Calculated properties

When rock-salt molybdenum mononitride (fixed TiN cell) is calculated with PBE, the calculated VBM–CBM gap is 0.00 eV. Measurements on unstrained MoN (B1, Fm-3m) find a band gap of 0 eV (a metal, no gap). When Mo3WSe3S3Te2 (Pm, monoclinic) ((001)-plane biaxial strain: +3%) is calculated with PBE+D3(BJ), the calculated VBM–CBM gap is 0.18 eV. We ran PBEsol on Nb2W3 (C2/m) and found that its calculated VBM–CBM gap is 0.00 eV. When a sheet of CdI2 (+0.8% biaxial strain in its plane) is calculated with PBE, the calculated VBM–CBM gap is 2.55 eV. When HfGeO4 (P-4m2) is calculated with LDA, the calculated VBM–CBM gap is 0.89 eV. We ran LDA on Ge2Bi2Te5 (R3m, rhombohedral) ((0001)-plane biaxial strain: +0.75%) and found that its calculated VBM–CBM gap is 0.25 eV. When Sn3Ge3N8 (Pm, monoclinic) ((001)-plane biaxial strain: -2.25%) is calculated with mBJ, the calculated VBM–CBM gap is 1.89 eV. When Cd4S3Se (P3m1) is calculated with PBE, the calculated VBM–CBM gap is 0.69 eV.